When HfSc3GeSi7 (Pmm2, #25) is calculated with r2SCAN, the CIELAB lightness is 78, the CIE 1976 a* coordinate is 1, the CIELAB b* is 5 and the C* value in CIELAB color space is 5.
We ran r2SCAN on PtIrRh2La8 (P2/m, #10) and found that its enthalpy of formation is -0.67 eV per atom.
We ran r2SCAN+rVV10 on C14H15IO4S (P-1, #2) and found that its n(C 2p) per atom summed over filled states is 2.8, its normalized first moment of the occupied C 2p projected density of states about the VBM is -4.99 eV, its n(H 1s) per atom summed over filled states is 0.7, its normalized first moment of the occupied H 1s projected density of states about the VBM is -5.28 eV, its n(O 2p) per atom summed over filled states is 4.4 and its normalized first moment of the occupied O 2p projected density of states about the VBM is -4.07 eV.
When Ni12Mg2Si7 (P-6, #174) is calculated with r2SCAN, the mean Bader charge on magnesium atoms is 1.67 e, the mean Bader charge on nickel atoms is -0.42 e and the mean Bader charge on silicon atoms is 0.24 e.
We ran r2SCAN+U on FeAc2SbO7 (Imma, #74) and found that its n(Sb 5s) per atom summed over filled states is 0.7, its normalized first moment of the occupied Sb 5s projected density of states about the VBM is -8.12 eV, its n(Sb 5p) per atom summed over filled states is 1.1, its normalized first moment of the occupied Sb 5p projected density of states about the VBM is -4.71 eV, its n(O 2p) per atom summed over filled states is 4.9 and its normalized first moment of the occupied O 2p projected density of states about the VBM is -2.31 eV.
We ran r2SCAN on CaCuSeF (P4/nmm) and found that its n(Cu 3d) per atom summed over filled states is 9.8, its normalized first moment of the occupied Cu 3d projected density of states about the VBM is -2.07 eV, its n(Se 4p) per atom summed over filled states is 5.2, its normalized first moment of the occupied Se 4p projected density of states about the VBM is -3.59 eV, its n(F 2p) per atom summed over filled states is 5.8 and its normalized first moment of the occupied F 2p projected density of states about the VBM is -6.50 eV.
We ran r2SCAN on V3S5 (P1, #1) and found that its electron effective mass m_n* (density of states) is 4.9 m0, its electron effective density of states (Nc) at 300 K is 2.7e+20 cm⁻³, its energy separation to the next conduction band of the same spin is 0.07 eV, its hole effective mass is 3.2 m0, its m_h* (DOS) is 3.2 m0 and its valence-band effective DOS at 300 K is 1.5e+20 cm⁻³.
When BiLiRb2Cl6 (Fm-3m, #225) is calculated with r2SCAN+rVV10, the mean atomic volume is 28.0 Å^3/atom.
We ran r2SCAN on Zn9Ni2La3 (Immm, #71) and found that its mean La Bader volume is 22.3 Å³, its mean Ni Bader volume is 16.4 Å³ and its mean Zn Bader volume is 17.6 Å³.
When AlFe5Y (Pnma, #62) is calculated with r2SCAN, the Y 4d contribution to N(E_F) in states per eV per Y atom is 0.42, the Fe 3d contribution to N(E_F) in states per eV per Fe atom is 0.46 and the Al 3p contribution to N(E_F) in states per eV per Al atom is 0.31.
When IrCo5 (P-62m, #189) is calculated with r2SCAN, the absolute local spin moment on Co including SOC is 1.94 μ_B, the absolute local spin moment on Ir including SOC is 0.66 μ_B and the net spin magnetisation including spin-orbit coupling is 9.65 μB per formula unit.
We ran r2SCAN+rVV10 on Fr3H2Cl (P-3m1, #164) and found that its conduction-band effective mass parallel to the ab plane is 0.43 m0 and its electron effective mass along the c axis is 0.51 m0.
We ran r2SCAN+rVV10 on Bi3Ag4Ba2Sb (P-4m2, #115) and found that its Ba 5d contribution to N(E_F) in states per eV per Ba atom is 0.25, its Ag 4d contribution to N(E_F) in states per eV per Ag atom is 0.089, its Bi 6s contribution to N(E_F) in states per eV per Bi atom is 0.016, its Bi 6p contribution to N(E_F) in states per eV per Bi atom is 0.60, its Sb 5s contribution to N(E_F) in states per eV per Sb atom is 0.051 and its Sb 5p contribution to N(E_F) in states per eV per Sb atom is 0.46.
We ran r2SCAN on K4(H3PO4)(HSO4)2(SO4) (P1) and found that its elastic stiffness C44 is 22.4 GPa, its elastic stiffness C55 is 11.9 GPa, its elastic stiffness C66 is 8.5 GPa, its elastic stiffness C14 is 2.6 GPa, its elastic stiffness C15 is -3.3 GPa and its elastic stiffness C16 is -0.3 GPa.
When Ni2LaSi2N (I4/mmm, #139) is calculated with r2SCAN, the intensity reflection coefficient at 450 nm is 35 %, the intensity reflection coefficient at 550 nm is 33 %, the intensity reflection coefficient at 633 nm is 34 % and the intensity reflection coefficient at 650 nm is 34 %.
We ran r2SCAN on AuRhNiZr (Pmmm, #47) and found that its CIELAB lightness is 83, its CIE 1976 a* coordinate is 0.00, its CIELAB b* is -1 and its C* value in CIELAB color space is 1.
When CoMgY2O6 (R-3, #148) is calculated with r2SCAN+U, the conduction-band effective mass parallel to the ab plane is 7.4 m0.
We ran r2SCAN on Mg4Sb2O9 (P-1, #2) and found that its mean Mg Bader volume is 4.7 Å³, its mean Sb Bader volume is 9.2 Å³ and its mean O Bader volume is 14.0 Å³.
We ran r2SCAN on PtCoGeAs (P3m1, #156) and found that its mean Co Bader volume is 11.0 Å³, its mean Pt Bader volume is 19.3 Å³, its mean Ge Bader volume is 14.2 Å³ and its mean As Bader volume is 16.4 Å³.
When Pd2Ti4N (Fd-3m, #227) is calculated with r2SCAN, the net spin moment is 0.17 μ_B/atom.
When CrO3H3 (R-3, #148) is calculated with r2SCAN+U, the mean Cr Bader volume is 7.8 Å³, the mean O Bader volume is 13.1 Å³ and the mean H Bader volume is 1.5 Å³.
We ran r2SCAN+rVV10 on PtLi2I6 (R-3, #148) and found that its mean Bader charge on lithium atoms is 0.90 e, its mean Bader charge on platinum atoms is 0.14 e and its mean Bader charge on iodine atoms is -0.32 e.
We ran r2SCAN+rVV10 on La8Ir3PTe3 (R-3m) and found that its minimum La–Ir interatomic distance is 2.90 Å, its minimum La–P interatomic distance is 2.98 Å and its minimum La–Te interatomic distance is 3.28 Å.
When NbHf3C2As2 (P3m1, #156) is calculated with r2SCAN, the interband ε_2 averaged over 800–2500 nm is 25.